Computed values

1. ZnSe(110)/Sr2Nb2O7(010) interface: r2SCAN+rVV10 work of separation per unit area 0.78 J m-2, minimum interfacial distance 2.08 Å, interface dipole 1.42 eV
2. LiTaO3(10−10)/Zn(0001) interface: r2SCAN+rVV10 interfacial distance 2.52 Å
3. GaAs(110)/MnF2(100) interface: r2SCAN+rVV10 work of separation per unit area 0.45 J m-2, minimum interfacial distance 1.96 Å, interface dipole -0.17 eV
4. AlSb(110)/AgInSe2(110) heterointerface, coincidence cell 2: r2SCAN+rVV10 with dielectric-dependent hybrid r2SCAN band edges (remark: not checked against measurements) valence band lineup (AlSb measured from AgInSe2) 0.87 eV, conduction band lineup (AlSb measured from AgInSe2) 1.50 eV
5. BiInO3/Ba0.5Sr0.5ZrO3, pseudomorphic on BiInO3(001): a dielectric-dependent hybrid + SOC (remark: this method failed a lab check: barrier for electrons) conduction band lineup (Ba0.5Sr0.5ZrO3 measured from BiInO3) 0.984 eV
6. Ca/AlGaSb2(110): r2SCAN with HSE06 band edges (remark: this method failed a lab check: a barrier's change between two contacts on one III–V crystal; this method failed a lab check: a barrier's change between two nitrides or other such compounds on Si or Ge) n-SBH 0.02 eV, p-SBH 0.83 eV
7. VRh3(111)/NbBO4(110) interface: r2SCAN+rVV10 with HSE06 band edges (remark: this method failed a lab check: a barrier's change between two metals on one substrate) n-SBH 0.60 eV, p-SBH 3.70 eV
8. TiC(100)/InGaZnO4(11-20) interface: r2SCAN+rVV10 minimum interfacial distance 2.00 Å, interface dipole -0.07 eV